Si-I, scandium interstitial defect (Scᵢ), charge 0, spin 3/2, about Td symmetry, nucleus: Si with 4 Si at 2.35 Å, 9.73 Å from the atom with the most spin, mean of 12 alike | r²SCAN on HSE06 geometries (remark: the ground state is unsure; sensitive to the k-mesh; the isotropic part lacks core polarization) | isotropic ²⁹Si hyperfine coupling a -3.48 MHz | axial ²⁹Si hyperfine coupling b (A∥ = a + 2b) -0.06 MHz